Simulation summary

crystal  space group  system  method  calculated band gap [eV]  lab value
Cu3Sn  P63/mmc  -  HISS  0.00  Cu3Sn (phase not stated): band gap 0 eV (a metal, no gap)
LiZn2GaPb  I-4m2  -  HSE06 hybrid DFT  0.00  -
Mg4VPAs6  Cm  -  HSE06 hybrid DFT  0.57  -
rhombohedral Cd5Se8Sn3  No. 166  (0001) in-plane biaxial strain of +1.5%  HSE06 hybrid DFT  0.00  -